Simulation summary

ferroelectric Pca2_1 Hf$_{0.5}$Zr$_{0.5}$O$_2$(001) film sandwiched between Ti-terminated TiN(111) electrodes under short-circuit conditions, film: 8 cation layers of ordered alloy, electrodes: rock-salt TiN strained to film, model: abrupt and single-domain, P reference: cubic fluorite, top interface: 1/2 F added per outermost cation, P direction: toward top
functional: TASK on r2SCAN+rVV10 geometries
remark: not checked against measurements; sensitive to spin
through-thickness electric field in the film (positive along P, negative against it): -1.3 MV/cm